delafossite CuInO$_{2}$ (R$\bar{3}$m), biaxial ε$_{∥}$ = +2.25%, (0001) plane; PBE; lowest optical phonon at the zone centre (negative if imaginary): 121.1 cm⁻¹